First-principles data

Formula & Space group & Theory & Heat of formation [eV per atom] \\
\hline
BeCo2V4B12 & Immm, orthorhombic & DFT (r2SCAN) & -0.54 \\